Compound; Symmetry; Functional; Result
Al2TeSe2; I41md; r2SCAN+rVV10; "rms displacement along one axis at 0 K (Al) 0.054 Å; rms displacement along one axis at 0 K (Te) 0.047 Å; rms displacement along one axis at 0 K (Se) 0.045 Å"
TlBF4; Pnma; r2SCAN; "rms displacement along one axis at 0 K (Tl) 0.048 Å; rms displacement along one axis at 0 K (B) 0.067 Å; rms displacement along one axis at 0 K (F) 0.086 Å"
Nd3BeCrS7; P63; r2SCAN; "rms displacement along one axis at 0 K (Nd) 0.037 Å; rms displacement along one axis at 0 K (Be) 0.069 Å; rms displacement along one axis at 0 K (Cr) 0.042 Å; rms displacement along one axis at 0 K (S) 0.051 Å"
AgMg2InTe4; I-42m; r2SCAN+rVV10; "rms displacement along one axis at 0 K (Ag) 0.054 Å; rms displacement along one axis at 0 K (Mg) 0.064 Å; rms displacement along one axis at 0 K (In) 0.044 Å; rms displacement along one axis at 0 K (Te) 0.044 Å"
Na2Ho2B2TeO10; P21/c; r2SCAN; "rms displacement along one axis at 0 K (Na) 0.070 Å; rms displacement along one axis at 0 K (Ho) 0.030 Å; rms displacement along one axis at 0 K (B) 0.052 Å; rms displacement along one axis at 0 K (Te) 0.029 Å; rms displacement along one axis at 0 K (O) 0.056 Å"
Cu2O3; Ia-3; r2SCAN; "rms displacement along one axis at 0 K (Cu) 0.039 Å; rms displacement along one axis at 0 K (O) 0.057 Å"
Ti4Co7Ge6; Im-3m; r2SCAN; "rms displacement along one axis at 0 K (Ti) 0.046 Å; rms displacement along one axis at 0 K (Co) 0.039 Å; rms displacement along one axis at 0 K (Ge) 0.037 Å"
NaCuO; I4/mmm; r2SCAN; "rms displacement along one axis at 0 K (Na) 0.064 Å; rms displacement along one axis at 0 K (Cu) 0.048 Å; rms displacement along one axis at 0 K (O) 0.059 Å"